DFT results

Q: What does r2SCAN give for AgGa<sub>5</sub>Al<sub>4</sub> (space group C2/m)?
A: The absorptive part of the interband relative permittivity at 0.5 eV is 137, the absorptive part of the interband relative permittivity at 0.75 eV is 99, the absorptive part of the interband relative permittivity at 1 eV is 80, the absorptive part of the interband relative permittivity at 1.25 eV is 65, the absorptive part of the interband relative permittivity at 1.5 eV is 50 and the absorptive part of the interband relative permittivity at 2 eV is 30.

Q: What does r2SCAN give for Sr<sub>3</sub>Mg<sub>3</sub>Ag<sub>2</sub> (space group Pnma)?
A: The principal component of the electric field gradient at the silver site is -4.20 ×10²¹ V/m² and the quadrupole asymmetry parameter for silver is 0.92.

Task: estimate the r2SCAN+rVV10 result for ScI3 (space group R-3).
Answer: valence-band hole effective mass within the ab plane 1.6 m0 and hole effective mass along the c axis 0.72 m0

Task: estimate the r2SCAN result for Ca<sub>4</sub>Zn<sub>3</sub>Sn (space group R-3m).
Answer: hyperbolic bandwidth 0.00 eV and mean imaginary dielectric constant ε₂ due to interband transitions at wavelengths of 800 to 2500 nm 15

Q: What does r2SCAN+U give for CoTcF6 (space group R-3)?
A: The average Bader charge of Co is 1.61 e, the average Bader charge of Tc is 2.45 e and the average Bader charge of F is -0.68 e.

Q: What does r2SCAN give for Ti<sub>4</sub>Rh<sub>5</sub>Al (space group P4/mmm)?
A: The Ti 3d PDOS at E<sub>F</sub> (states/eV/Ti atom) is 1.63, the Rh 4d PDOS at E<sub>F</sub> (states/eV/Rh atom) is 0.52 and the Al 3p PDOS at E<sub>F</sub> (states/eV/Al atom) is 0.13.

Task: estimate the r2SCAN result for BaScSi (space group P4/nmm).
Answer: real part of the relative permittivity at 633 nm 11 and ε<sub>2</sub> at 633 nm 14

Q: What does r2SCAN give for Ti4InC2Bi (space group P-6m2)?
A: The average Bader charge of Ti is 1.48 e, the average Bader charge of In is -0.82 e, the average Bader charge of C is -2.15 e and the average Bader charge of Bi is -0.78 e.

Q: What does HSE06 give for GeO<sub>2</sub> (space group Ama2)?
A: The theoretical band-gap energy is 5.72 eV.
Experimentally, GeO2 (rutile, P42/mnm) has an optical gap of 5.35 eV (direct-allowed transition).

Task: estimate the r2SCAN result for Zr2RhCu (space group P21/m).
Answer: real part of the relative permittivity at 633 nm -1.8 and ε<sub>2</sub> at 633 nm 20

Q: What does r2SCAN give for Ba<sub>3</sub>Ca<sub>2</sub>Ag<sub>4</sub> (space group C2/m)?
A: The minimum Ag–Ag interatomic distance is 2.90 Å, the shortest Ca–Ag bond length is 3.08 Å and the shortest Ba–Ag bond length is 3.47 Å.

Q: What does r2SCAN+rVV10 shifted to the HSE06 gap give for K2LaCeS4 (space group P2/m)?
A: The direct optical absorption onset E<sub>onset</sub> at 1 μm⁻¹ is 3.09 eV, the theoretical absorption edge offset above E<sub>g</sub> is 0.08 eV, the direct optical absorption onset E<sub>onset</sub> at 10 μm⁻¹ is 5.40 eV, the α at 589 nm (direct transitions only) is 0.00 per μm and the ideal solar conversion efficiency of a 0.5 micron thick PV cell without phonon-assisted absorption is 2.8 %.

Task: estimate the r2SCAN result for AgTeO3 (space group P21/c).
Answer: bulk modulus K 70 GPa

Task: estimate the r2SCAN shifted to the HSE06 gap result for Li<sub>4</sub>GaAl<sub>3</sub>O<sub>8</sub> (space group R-3m).
Answer: direct optical absorption onset E<sub>onset</sub> at 1 μm⁻¹ 7.64 eV, theoretical absorption edge offset above E<sub>g</sub> 0.17 eV, direct optical absorption onset E<sub>onset</sub> at 10 μm⁻¹ 7.92 eV, α at 589 nm (direct transitions only) 0.00 per μm and ideal solar conversion efficiency of a 0.5 micron thick PV cell without phonon-assisted absorption 0.0 %

Task: estimate the r2SCAN result for YNiBi<sub>2</sub> (space group P4/nmm).
Answer: heat of formation -0.50 eV per atom

Q: What does r2SCAN+rVV10 shifted to the HSE06 gap give for C16H28Cl2Pt (space group P-1)?
A: The refractive index at 589 nm for light polarized at 41° to b is 1.74, the refractive index for 589 nm light polarised at an angle of 44° to the a-axis is 1.81 and the refractive index (589 nm, 38° from c) is 1.87.